Task: estimate the PBE+D3(BJ) result for F2K4Se2Sr (space group P4/mmm) (+1.2% uniaxial strain along [001]).
Answer: cell volume per atom 36.4 Å³ per atom

Q: What does GGA-PBE give for GeMo3NbSi3 (space group Pm)?
A: The cell volume per atom is 15.7 Å³ per atom.

Task: estimate the CHGNet 0.3.0 (machine-learned potential) result for Al2GaInO6 (space group P-3m1) (+0.75% uniaxial strain along [0001]).
Answer: cell volume per atom 10.6 Å³ per atom

Q: What does GGA-PBEsol give for AlHfN4Zr2 (space group Pmm2)?
A: The cell volume per atom is 11.0 Å³ per atom.